monoclinic PtPdCo2 (C2/m, No. 12) by DFT-PBEsol -> net magnetic moment 1.08 μB per atom
cubic Ba2CoReO6 (Fm-3m, No. 225) by PBE+U -> net magnetic moment 0.20 μB per atom